Computed values

Co3S4 in Fd-3m was studied in WC, where its electronic DOS in a window of about ±0.4 eV centered on the Fermi energy equals 0.655 states/eV per atom. Within DFT (r2SCAN), the (11-20) facet of LuNaS2 in R-3m, rhombohedral (3.9 Å film) is found to have an average nearest-neighbour interatomic distance of 2.575 angstrom, a distance between the top and bottom atomic planes of the slab of 2.187 angstrom and a minimum distance between any two atoms of 2.513 angstrom. Within DFT (PBE), the (0 1 0) facet of Zn4SSeTe2 in Cm, monoclinic (4.2 Å film) is found to have an average nearest-neighbour interatomic distance of 2.391 angstrom, a distance between the top and bottom atomic planes of the slab of 3.019 angstrom and a minimum distance between any two atoms of 2.272 angstrom. Within HSE06@PBE, GeSiP2 in Cm, monoclinic is found to have a calculated direct band gap of 0.866 eV. A neutral Ta vacancy (next to 6 Se) in Ta2Se3S in P3m1 (24-atom cell, from the pure elements) was studied in PBE+D3(BJ), where its energy of formation equals 3.47 eV. CdI2-type FeBr2 was studied in DFT (LDA) (remark: doubtful: it includes the strain energy of another functional's geometry), where its E_form equals -0.56 eV/atom. Experiment gives it a formation enthalpy of -251.1 kJ/mol (CdI2 type). Nb substituting for Hf (site 1 of 2) in Hf3ZrO8 in Amm2 (1 in 6) was studied in DFT (r2SCAN), where its lattice constant a equals 3.574 angstrom, its unit-cell edge length b equals 7.145 angstrom, its cell length c equals 10.32 angstrom, its average distance from the impurity site to the 4 nearest atoms equals 2.006 angstrom and its change in cell volume per atom equals -0.436 %. Within r2SCAN+rVV10, ZrHf2STe5 in Cm, monoclinic (remark: doubtful: it includes the strain energy of another functional's geometry) is found to have an E_form of -1.14 eV/atom. A sheet of BiSbS3 in C2/m (2 layers) was studied in PBE+D3(BJ), where its harmonic mean of the directional hole effective masses equals 0.798 m₀. Within DFT (r2SCAN), an isolated sheet of MoNbSe4 is found to have a work function φ of 5.65 eV. The (10-11) facet of hexagonal close-packed Rh (6.2 Å film) was studied in optB88-vdW (remark: doubtful: it includes the strain energy of another functional's geometry), where its surface energy γ equals 2.33 J m⁻². Within DFT (PBEsol), LuYSe2F2 in R-3m, rhombohedral is found to have a calculated maximum gap around the Fermi energy of 1.776 eV and a calculated occupied-unoccupied gap of 1.776 eV. Within DFT (PBE), TiWO4 in P-421m, tetragonal is found to have an electronic DOS in a window of about ±0.4 eV centered on the Fermi energy of 0.507 states/eV per atom. The (10-10) facet of C14 Al2Hf in P63/mmc, hexagonal (9.1 Å film) was studied in DFT (PBEsol), where its work function φ equals 3.96 eV. The neutral F interstitial (F_i) in Ge4STe3 in Cm, monoclinic (32-atom cell, from the pure elements) was studied in DFT (r2SCAN), where its energy of formation equals -2.41 eV. A Mn dopant on a Li site (MnLi) in LiH in R-3m, rhombohedral (under -2.4% of biaxial strain in the (111) plane, 1 in 16) was studied in PBE0, where its calculated occupied-unoccupied gap equals 2.901 eV. The (11-20) facet of AgNi in P-6m2, hexagonal (9.6 Å film) was studied in DFT (PBE), where its average nearest-neighbour interatomic distance equals 2.513 angstrom, its distance between the top and bottom atomic planes of the slab equals 8.635 angstrom and its minimum distance between any two atoms equals 2.331 angstrom. A Br dopant on a S site (BrS) (site 1 of 3) in Rb2GeS3 in C2/m, monoclinic (16.7% Br) was studied in HSEsol, where its calculated maximum gap around the Fermi energy equals 1.216 eV, its calculated occupied-unoccupied gap equals 0.919 eV, its net magnetic moment of the simulation cell (spin only) equals 1 μ_B and its maximum local spin moment equals 0.250 μ_B. Within DFT (r2SCAN), the (11-20) facet of K2ClBr in R-3m, rhombohedral (9.0 Å film) is found to have an electron affinity of 1.11 eV. The (11-20) facet of AlInAsSb in R3m, rhombohedral (6.5 Å film) was studied in DFT (PBEsol), where its average nearest-neighbour interatomic distance equals 2.545 angstrom, its distance between the top and bottom atomic planes of the slab equals 4.897 angstrom and its minimum distance between any two atoms equals 2.426 angstrom. Within TPSS, a sheet of BN in Fmm2 (2 layers) is found to have a calculated energy gap of 4.25 eV. As measured, BN (hexagonal, P63/mmc) has a band gap of 5.9 eV (monolayer, 298 K, approximate value). A Br dopant on an I site (BrI) in matlockite-type BaFI (1 in 8) was studied in HSE06@PBE, where its calculated maximum gap around the Fermi energy equals 5.071 eV and its calculated occupied-unoccupied gap equals 5.071 eV. Within DFT (PBEsol), SiGe2N4 in Imma, orthorhombic is found to have a cell volume per atom of 9.4 Å^3/atom. Fe3Co3PdPt2Ni3 in Pm was studied in DFT (PBEsol), where its Pt–neighbour distance averaged over the 12 closest atoms equals 2.590 angstrom and its Pd–neighbour distance averaged over the 12 closest atoms equals 2.619 angstrom. The (11-20) facet of GaBNSb in R3m, rhombohedral (3.5 Å film) was studied in DFT (PBEsol), where its calculated energy gap equals 1.39 eV. The (0 0 1) facet of La2SO6 in C2/c, monoclinic (4.0 Å film) was studied in DFT (PBEsol), where its E_vac − E_VBM equals 5.33 eV. Within DFT (PBEsol), AlLuO3 in R3c, rhombohedral is found to have an E_form of -3.51 eV/atom. Within rev-vdW-DF2, WSSe in Cm, monoclinic is found to have a cell volume per atom of 19.4 Å^3/atom. Within DFT (PBE), WSBr in F-43m, cubic is found to have a cell volume per atom of 21.2 Å^3/atom. Within DFT (PBEsol), a neutral Zr-on-Sr antisite defect (ZrSr) in NbZrSrBaO6 in F-43m, cubic (40-atom cell, from the pure elements) is found to have an energy of formation of 5.65 eV. The (11-20) facet of Pb2Mg in P-6m2, hexagonal (3.5 Å film) was studied in DFT (PBEsol), where its calculated energy gap equals 0.00 eV. Within PET-OMat-S (machine-learned potential), Al2InP3 in P3m1, trigonal is found to have an E_form of -0.47 eV/atom.